Simulation summary

r2SCAN+SOC predicts that YHf2N3 in I4/mmm, #139 has a DOS near EF (about ±0.2 eV) of 0.233 states/eV per atom. DFT (PBEsol) gives YCu2GeAs in I4mm a DOS near EF (about ±0.2 eV) of 0.480 states/eV per atom.